crystal	system	functional	remark	oxygen-17 quadrupolar coupling C_Q [MHz]
amorphous InGaZnO4 (cooled at 3 K/ps)	O atom (bonded to 3 In and 1 Zn; 3.84 Å from the defect) at interstitial H (charge +1; as a hydroxyl; nearest metals Ga at 2.3 Å, Ga at 2.7 Å, In at 2.8 Å, Zn at 2.9 Å and In at 3.0 Å)	LAK on r2SCAN geometries	such values missed their lab check; a learned potential made the glass; includes a lasting rearrangement of the glass; the sign means little, as η is near 1	-1.30